Calculations on ordered Mg0.5Zn0.5O (Pnma) with r2SCAN yield a theoretical electronic band gap of 1.94 eV. When Mg0.5Zn0.5O (alloy) is measured, the band gap is 4.5 eV (film).
Calculations on CuNbO3F (P-1) with r²SCAN+rVV10 yield a largest local moment of 0.69 Bohr magnetons, a saturation magnetization of 0.00 T and an energy of the lowest non-ferromagnetic order relative to the ferromagnetic state of -3 meV per magnetic atom.